Computed values

Within WC, TiWTa<sub>2</sub>Ge<sub>4</sub>Si<sub>4</sub> (space group C222, No. 21) (remark: doubtful: it includes the strain energy of another functional's geometry) is found to have a ΔE<sub>mix</sub> vs. F222 TiTaGe<sub>2</sub>Si<sub>2</sub> and F222 WTaGe<sub>2</sub>Si<sub>2</sub> of -0.711 meV/atom.